{"compound": "SnGe2SiO8", "space_group": "Cmmm", "system": "-1.6% uniaxial strain parallel to [010]", "method": "MACE-MPA-0 (machine-learned potential)", "atomic volume [Å³/atom]": 9.8}
{"compound": "Mg2Co5O7", "space_group": "Imm2", "method": "PBEsol", "atomic volume [Å³/atom]": 11.1}